Formula & Symmetry & System & Functional & Remark & E_rel (reference: Pm ordering, 50% unlike pairs) [meV per atom] \\
\hline
ordered MoS1.25Se0.75 & Pm, No. 6 & Pm chemical order, 35% hetero-pairs & HSE06 & doubtful: it includes the strain energy of another functional's geometry & 7.646 \\